formula, space group, case, measured, method, remark, result
Ca3Hg2, P4/mbm, "(100) surface, 8.4 Å film", -, PET-OMAD-S (machine-learned potential), -, surface energy 0.66 J/m²
2H beta-gallium selenide, -, "2D sheet, 3 monolayers", GaSe (phase not stated): ionisation energy = 5.4 eV, PBE+D4, -, ionization potential 5.39 eV
monoclinic Ti3ZrCrN5, #8, -, -, DFT (PBEsol), -, formation energy -1.62 eV per atom
rhombohedral InScCdO4, #160, "Cl incorporated on the O sublattice (next to 3 Sc), 1/16 substitution", -, HSEsol, "doubtful: the moment doesn't fit the electron count, so bands are partly filled on this k-mesh", calculated widest gap near the Fermi level 2.328 eV; calculated gap between filled and empty levels 0.000 eV; net spin moment of the cell 0.750 μB; largest spin moment on one atom 0.071 μB
tetragonal SrNi2Ge2, #139, "(101) facet, 11.5 Å thick", -, DFT (PBE), -, density of states within about 0.2 eV of the Fermi level 0.662 states/eV per atom
Ca2HfZrS6, R3, -, -, DFT (LDA), -, calculated widest gap near the Fermi level 1.469 eV; calculated gap between filled and empty levels 1.469 eV
GeCrTe3, -, "neutral Te vacancy in a sheet, 30-atom cell", -, DFT (PBEsol), doubtful, electron affinity 4.98 eV
tetragonal ordered Sc0.5Al0.5N, #123, "neutral Al vacancy, 32-atom supercell, elemental reference states", -, DFT (PBEsol), -, formation energy 6.27 eV
cubic TaAg3, #221, "(111) facet, 9.6 Å thick", -, DFT (PBEsol), doubtful: it includes the strain energy of another functional's geometry, surface energy 1.24 J/m²
trigonal SnGe4Si, #156, -, -, DFT (PBE), -, bulk modulus 56 GPa
orthorhombic La2YSe3, #71, -, -, r2SCAN+rVV10, doubtful: it includes the strain energy of another functional's geometry, formation energy -2.19 eV per atom
orthorhombic MnVO4, #65, -, -, DFT (PBEsol), -, lowest optical phonon at the zone centre (negative if imaginary) 160.9 cm⁻¹